According to MACE-MPA-0 (machine-learned potential), a neutral O interstitial in Y3ScIr4 (P4/mmm) (32-atom cell, from the pure elements) has an energy of formation of -2.78 eV.

According to LAK, a neutral V_Ir center in tetragonal Mg₂IrSi₂ (P4/mbm, #127) (40-atom supercell, referenced to the pure elements) (remark: doubtful: it includes the strain energy of another functional's geometry) has an energy of formation of 4.55 eV.

At the DFT-LDA level, a neutral V_Ni center (13-fold site) in hexagonal Ni₆Zn₂Ge (P-62m, #189) (27-atom supercell, referenced to the pure elements) (remark: doubtful: it includes the strain energy of another functional's geometry) shows an energy of formation of 1.48 eV.

According to DFT (PBEsol), a neutral V_Ba center (14-fold site) in monoclinic Ba₄BiTeO (P2₁/m, #11) (28-atom supercell, referenced to the pure elements) has an energy of formation of 0.18 eV.